Calculated properties

When magnesium molybdenum oxide (MgMo$_2$O$_4$) (space group Fd$\bar{3}$m) (start: r²SCAN+U) is calculated with spin-polarised G₀W₀@r2SCAN+U, the energy of the lowest unoccupied d state above the CBM (G0W0 from r2SCAN+U) is 0.00 eV.

We ran spin-polarised G₀W₀@r2SCAN+U on TiV2O4 (space group Imma) (start: r²SCAN+U) and found that its energy of the lowest unoccupied d state above the CBM (G0W0 from r2SCAN+U) is 0.00 eV.